We ran HSE06-D3(BJ)//r2SCAN+rVV10 with a CCSD(T) cluster correction on the etch step (*O)4Si + H2O(g) → (*O)3Si(OH) + *OH (H2O breaking the Si-O back bond) on bare α-quartz SiO2(0001), closed by siloxane bridges (1.44 nm² cell) (remark: r2SCAN+rVV10 missed its lab check on barriers; a higher saddle may lie on the way) and found that its intrinsic activation barrier (referenced to the adsorbed reactants) is 2.68 eV, its ΔE‡ measured from the separated reactants is 2.50 eV and its energy barrier for the reverse reaction, starting from an intermediate is 0.64 eV.